DFT-r2SCAN gives the (100) surface of Ca9Hg11O20 (P-1) a vacuum work function of 3.14 eV.
DFT-r2SCAN gives the (113) orthorhombic ordered W0.5Mo0.5 surface (Cmmm, no. 65) a vacuum work function of 4.20 eV.